Relaxed structures from a DFT study of a single Cu adatom on one layer of pseudomorphic Ru on W(110)

They can include metastable forms and reference structures, such as a clean host or a free molecule. Learned potentials proposed many of the starting structures, and made any amorphous part.

A clean slab (Ru16W48, net moment 13.3 μB), relaxed in r2SCAN+rVV10 with the first 32 atoms held:
64
Lattice="10.9521 0 0 -3.6507 10.3257 0 0 0 22.2" pbc="T T F"
W 0 0 2
W 2.738 0 2
W 5.476 0 2
W 8.214 0 2
W -0.913 2.581 2
W 1.825 2.581 2
W 4.563 2.581 2
W 7.301 2.581 2
W -1.825 5.163 2
W 0.913 5.163 2
W 3.651 5.163 2
W 6.389 5.163 2
W -2.738 7.744 2
W 0 7.744 2
W 2.738 7.744 2
W 5.476 7.744 2
W 0.913 1.291 4.236
W 3.651 1.291 4.236
W 6.389 1.291 4.236
W 9.127 1.291 4.236
W 0 3.872 4.236
W 2.738 3.872 4.236
W 5.476 3.872 4.236
W 8.214 3.872 4.236
W -0.913 6.454 4.236
W 1.825 6.454 4.236
W 4.563 6.454 4.236
W 7.301 6.454 4.236
W -1.825 9.035 4.236
W 0.913 9.035 4.236
W 3.651 9.035 4.236
W 6.389 9.035 4.236
W 8.205 0.006 6.493
W 10.95 0.001 6.51
W 1.824 2.583 6.51
W 4.573 2.575 6.498
W 7.304 2.58 6.485
W 10.031 2.587 6.493
W -1.823 5.161 6.485
W 0.904 5.169 6.493
W 3.649 5.164 6.51
W 6.398 5.156 6.498
W -2.728 7.737 6.498
W 0.002 7.743 6.485
W 5.474 7.745 6.51
W 2.729 7.75 6.493
W -0.903 10.319 6.498
W 1.828 10.324 6.485
Ru 0.912 1.291 8.547
Ru 3.621 1.312 8.515
Ru 6.377 1.299 8.483
Ru 9.145 1.278 8.502
Ru 0.018 3.859 8.502
Ru 2.737 3.873 8.547
Ru 5.446 3.893 8.515
Ru 8.203 3.88 8.483
Ru 1.843 6.441 8.502
Ru -0.924 6.462 8.483
Ru 4.562 6.454 8.547
Ru 7.272 6.475 8.515
Ru 0.901 9.043 8.483
Ru 3.669 9.022 8.502
Ru 6.388 9.036 8.547
Ru -1.855 9.056 8.515

A clean slab (Ru16W48), relaxed in PBEsol with the first 32 atoms held:
64
Lattice="10.9275 0 0 -3.6425 10.3025 0 0 0 22.1501" pbc="T T F"
W 2.73 0.001 1.995
W 5.462 0.001 1.995
W 8.194 0.001 1.995
W 10.926 0.001 1.995
W 1.819 2.577 1.995
W 4.551 2.577 1.995
W 7.283 2.577 1.995
W 10.015 2.577 1.995
W 0.909 5.153 1.995
W 3.641 5.153 1.995
W 6.373 5.153 1.995
W 9.104 5.153 1.995
W -0.002 7.728 1.995
W 2.73 7.728 1.995
W 5.462 7.728 1.995
W 8.194 7.728 1.995
W 0.909 1.289 4.226
W 3.641 1.289 4.226
W 6.373 1.289 4.226
W 9.104 1.289 4.226
W -0.002 3.865 4.226
W 2.73 3.865 4.226
W 5.462 3.865 4.226
W 8.194 3.865 4.226
W -0.912 6.44 4.226
W 1.82 6.44 4.226
W 4.551 6.44 4.226
W 7.283 6.44 4.226
W -1.823 9.016 4.226
W 0.909 9.016 4.226
W 3.641 9.016 4.226
W 6.373 9.016 4.226
W -0.877 2.552 6.476
W 1.855 2.552 6.476
W 4.587 2.552 6.476
W 7.319 2.552 6.476
W -1.788 5.128 6.476
W 0.944 5.128 6.476
W 3.676 5.128 6.476
W 6.408 5.128 6.476
W -2.698 7.703 6.476
W 0.034 7.703 6.476
W 2.766 7.703 6.476
W 5.497 7.703 6.476
W -3.609 10.279 6.476
W -0.877 10.279 6.476
W 1.855 10.279 6.476
W 4.587 10.279 6.476
Ru 0.479 1.593 8.461
Ru 3.211 1.593 8.461
Ru 5.943 1.593 8.461
Ru 8.675 1.593 8.461
Ru -0.431 4.168 8.461
Ru 2.3 4.168 8.461
Ru 5.032 4.168 8.461
Ru 7.764 4.168 8.461
Ru -1.342 6.744 8.461
Ru 1.39 6.744 8.461
Ru 4.122 6.744 8.461
Ru 6.854 6.744 8.461
Ru -2.253 9.32 8.461
Ru 0.479 9.32 8.461
Ru 3.211 9.32 8.461
Ru 5.943 9.32 8.461

A clean slab (Ru16W48), relaxed in PBEsol with the first 32 atoms held:
64
Lattice="10.9275 0 0 -3.6425 10.3025 0 0 0 22.1501" pbc="T T F"
W 2.73 0.001 1.995
W 5.462 0.001 1.995
W 8.194 0.001 1.995
W 10.926 0.001 1.995
W 1.819 2.577 1.995
W 4.551 2.577 1.995
W 7.283 2.577 1.995
W 10.015 2.577 1.995
W 0.909 5.152 1.995
W 3.641 5.152 1.995
W 6.372 5.152 1.995
W 9.104 5.152 1.995
W -0.002 7.728 1.995
W 2.73 7.728 1.995
W 5.462 7.728 1.995
W 8.194 7.728 1.995
W 0.909 1.289 4.226
W 3.641 1.289 4.226
W 6.372 1.289 4.226
W 9.104 1.289 4.226
W -0.002 3.864 4.226
W 2.73 3.864 4.226
W 5.462 3.864 4.226
W 8.194 3.864 4.226
W -0.912 6.44 4.226
W 1.819 6.44 4.226
W 4.551 6.44 4.226
W 7.283 6.44 4.226
W -1.823 9.016 4.226
W 0.909 9.016 4.226
W 3.641 9.016 4.226
W 6.372 9.016 4.226
W 1.88 2.534 6.434
W 7.344 2.534 6.434
W 0.059 7.685 6.434
W 5.523 7.685 6.434
W -0.864 2.579 6.48
W 4.6 2.579 6.48
W -1.82 5.15 6.514
W 0.923 5.106 6.48
W 3.644 5.15 6.514
W 6.387 5.106 6.48
W -2.685 7.73 6.48
W 2.779 7.73 6.48
W -3.641 10.301 6.514
W -0.898 10.257 6.48
W 1.823 10.301 6.514
W 4.566 10.257 6.48
Ru 3.321 1.515 8.432
Ru 8.785 1.515 8.432
Ru 1.5 6.666 8.432
Ru 6.964 6.666 8.432
Ru 0.602 1.788 8.476
Ru 6.066 1.788 8.476
Ru 2.158 3.987 8.476
Ru 7.621 3.987 8.476
Ru -0.525 4.234 8.488
Ru 4.939 4.234 8.488
Ru -1.219 6.939 8.476
Ru 4.245 6.939 8.476
Ru 0.336 9.138 8.476
Ru 5.8 9.138 8.476
Ru -2.346 9.386 8.488
Ru 3.118 9.386 8.488

A clean slab (Ru16W48), relaxed in RPBE with the first 32 atoms held:
64
Lattice="11.0765 0 0 -3.6922 10.443 0 0 0 22.4522" pbc="T T F"
W 2.767 0.001 2.023
W 5.537 0.001 2.023
W 8.306 0.001 2.023
W 11.075 0.001 2.023
W 1.844 2.612 2.023
W 4.614 2.612 2.023
W 7.383 2.612 2.023
W 10.152 2.612 2.023
W 0.921 5.223 2.023
W 3.69 5.223 2.023
W 6.459 5.223 2.023
W 9.229 5.223 2.023
W -0.002 7.833 2.023
W 2.767 7.833 2.023
W 5.537 7.833 2.023
W 8.306 7.833 2.023
W 0.921 1.307 4.284
W 3.69 1.307 4.284
W 6.46 1.307 4.284
W 9.229 1.307 4.284
W -0.002 3.917 4.284
W 2.767 3.917 4.284
W 5.537 3.917 4.284
W 8.306 3.917 4.284
W -0.925 6.528 4.284
W 1.844 6.528 4.284
W 4.613 6.528 4.284
W 7.383 6.528 4.284
W -1.848 9.139 4.284
W 0.921 9.139 4.284
W 3.69 9.139 4.284
W 6.46 9.139 4.284
W 2.733 0.025 6.565
W 5.502 0.025 6.565
W 8.271 0.025 6.565
W 11.041 0.025 6.565
W 1.81 2.636 6.565
W 4.579 2.636 6.565
W 7.348 2.636 6.565
W 10.118 2.636 6.565
W 0.887 5.247 6.565
W 3.656 5.247 6.565
W 6.425 5.247 6.565
W 9.195 5.247 6.565
W -0.036 7.858 6.565
W 2.733 7.858 6.565
W 5.502 7.858 6.565
W 8.272 7.858 6.565
Ru 1.361 0.995 8.58
Ru 4.131 0.995 8.58
Ru 6.9 0.995 8.58
Ru 9.669 0.995 8.58
Ru 0.438 3.606 8.58
Ru 3.207 3.606 8.58
Ru 5.977 3.606 8.58
Ru 8.746 3.606 8.58
Ru -0.485 6.217 8.58
Ru 2.284 6.217 8.58
Ru 5.054 6.217 8.58
Ru 7.823 6.217 8.58
Ru -1.408 8.828 8.58
Ru 1.361 8.828 8.58
Ru 4.131 8.828 8.58
Ru 6.9 8.828 8.58

A clean slab (Ru16W48), relaxed in RPBE with the first 32 atoms held:
64
Lattice="11.0765 0 0 -3.6922 10.443 0 0 0 22.4522" pbc="T T F"
W -0.002 0.001 2.023
W 2.768 0.001 2.023
W 5.537 0.001 2.023
W 8.306 0.001 2.023
W 1.844 2.612 2.023
W 4.614 2.612 2.023
W 7.383 2.612 2.023
W 10.152 2.612 2.023
W 0.921 5.223 2.023
W 3.69 5.223 2.023
W 6.46 5.223 2.023
W 9.229 5.223 2.023
W -0.002 7.834 2.023
W 2.768 7.834 2.023
W 5.537 7.834 2.023
W 8.306 7.834 2.023
W 0.921 1.307 4.284
W 3.69 1.307 4.284
W 6.46 1.307 4.284
W 9.229 1.307 4.284
W -0.002 3.917 4.284
W 2.767 3.917 4.284
W 5.537 3.917 4.284
W 8.306 3.917 4.284
W -0.925 6.528 4.284
W 1.844 6.528 4.284
W 4.614 6.528 4.284
W 7.383 6.528 4.284
W -1.848 9.139 4.284
W 0.921 9.139 4.284
W 3.691 9.139 4.284
W 6.46 9.139 4.284
W 1.786 2.653 6.525
W 7.324 2.653 6.525
W -0.06 7.875 6.525
W 5.478 7.875 6.525
W 2.752 0.046 6.569
W 5.531 0.005 6.601
W 8.291 0.046 6.569
W 11.07 0.005 6.601
W 4.567 2.612 6.569
W 10.105 2.612 6.569
W 3.685 5.227 6.601
W 9.224 5.227 6.601
W 0.906 5.267 6.569
W 6.445 5.267 6.569
W 2.721 7.833 6.569
W 8.259 7.833 6.569
Ru 0.324 3.688 8.55
Ru 5.862 3.688 8.55
Ru -1.522 8.909 8.55
Ru 4.016 8.909 8.55
Ru 4.229 0.926 8.607
Ru 9.767 0.926 8.607
Ru 1.509 1.179 8.595
Ru 7.047 1.179 8.595
Ru 3.084 3.407 8.595
Ru 8.622 3.407 8.595
Ru 2.382 6.148 8.607
Ru 7.921 6.148 8.607
Ru -0.338 6.4 8.595
Ru 5.201 6.4 8.595
Ru 1.238 8.628 8.595
Ru 6.776 8.628 8.595
